First-principles data

| formula | case | method | remark | barrier height ΔE‡ referenced to the adsorbed reactant state [eV] | ETS relative to the separated reactants [eV] | reverse activation barrier Ea,r with respect to the adsorbed products [eV] | overall activation energy (maximum energy increase from any state to any later state, including desorption) [eV] |
|---|---|---|---|---|---|---|---|
| H/Si(001)-(2×1) surface | reaction Ga(CH3)3(g) + H* → Ga(CH3)2* + CH4(g) (exchange with a surface group; the two bonds swap partners) at a surface Si atom, 2.36 nm² cell | HSE06-D3(BJ)//r2SCAN+rVV10 | not checked against measurements | 1.09 | 0.54 | 1.78 | 1.09 |
| (101)-oriented alpha-cristobalite SiO2 with a silanol number of 4.9 OH/nm2 (all single silanols) | reaction O-H* + SiHCl3 → O-SiCl3* + H2 (first ligand exchange), 1.63 nm² cell | HSE06-D3(BJ)//r2SCAN+rVV10 with a CCSD(T) cluster correction | r2SCAN+rVV10 missed its lab check on barriers | 1.67 | 1.16 | 2.59 | 1.67 |